formula  symmetry  case  method  result
Ca3ZnGe5O14  #150  electrons  r²SCAN + spin-orbit coupling  S (600 K, doping 1e+18 cm⁻³) -464 μV K⁻¹; S (600 K, doping 1e+19 cm⁻³) -270 μV K⁻¹; S (600 K, doping 1e+20 cm⁻³) -104 μV K⁻¹
Sr2NBr  R-3m  -  DFT-r2SCAN  phonon free energy at 50 K 30 meV per atom; phonon free energy at 100 K 26 meV per atom; phonon free energy at 200 K 5 meV per atom; phonon free energy at 298 K -26 meV per atom; phonon free energy at 600 K -166 meV per atom; phonon free energy at 1000 K -409 meV per atom
Zr3Pd4Bi4  #121  temperature: 600 K  DFT-r2SCAN  lattice thermal conductivity along the a axis 3.1 W/m-K; κ_L along b 3.1 W/m-K; κ_L along c 3.0 W/m-K
topaz-type Al2GeO4F2  -  holes  HSE06 + spin-orbit coupling  largest ratio of power factor to scattering time at 300 K 7.5 ×10¹⁰ W/(m K² s); largest ratio of power factor to scattering time at 600 K 16 ×10¹⁰ W/(m K² s); largest ratio of power factor to scattering time at 900 K 21 ×10¹⁰ W/(m K² s)
HoCuS2  Pnma  at 300 K  DFT-r2SCAN  wavenumber below which modes carry 50% of the heat in a polycrystal with 100 nm grains 45 cm-1; wavenumber below which modes carry 90% of the heat in a polycrystal with 100 nm grains 123 cm-1
SnGeO4  #65  -  DFT-r2SCAN  most intense Raman peak 655 cm-1; percent area of the most intense Raman band 61; Raman scattering efficiency of the most intense mode 54 ×10⁻⁹ per cm per sr; Raman scattering efficiency integrated over the whole spectrum 90 ×10⁻⁹ per cm per sr; average electronic dielectric constant 4.14
Mg2(PO4)Cl  #33  electrons  r²SCAN + spin-orbit coupling  largest ratio of power factor to scattering time at 300 K 2.7 ×10¹⁰ W/(m K² s); largest ratio of power factor to scattering time at 600 K 7.6 ×10¹⁰ W/(m K² s); largest ratio of power factor to scattering time at 900 K 14 ×10¹⁰ W/(m K² s)
BaCuScSe3  #63  temperature: 300 K  DFT-r2SCAN  median heat-carrier MFP 19 nm; v_median of heat-carrying phonons 2.0 km/s; median lifetime of heat-carrying phonons 9.7 ps
Pt2RhSn  P4/mmm  -  PBEsol + spin-orbit coupling  electrical resistivity at 300 K 39.0 μΩ·cm
α-hafnium nitride bromide  -  holes  HSE06 + spin-orbit coupling  S (900 K, doping 1e+18 cm⁻³) 607 μV K⁻¹; S (900 K, doping 1e+19 cm⁻³) 409 μV K⁻¹; S (900 K, doping 1e+20 cm⁻³) 212 μV K⁻¹; S (900 K, doping 1e+21 cm⁻³) 70 μV K⁻¹
HfAu  #129  -  DFT-r2SCAN  one-dimensional r.m.s. amplitude of vibration of hafnium atoms at 298 K 0.065 Å; one-dimensional r.m.s. amplitude of vibration of gold atoms at 298 K 0.076 Å
LiMgN  Pnma  electrons  HSE06 + spin-orbit coupling  S (600 K, doping 1e+18 cm⁻³) -564 μV K⁻¹; S (600 K, doping 1e+19 cm⁻³) -368 μV K⁻¹; S (600 K, doping 1e+20 cm⁻³) -185 μV K⁻¹; S (600 K, doping 1e+21 cm⁻³) -57 μV K⁻¹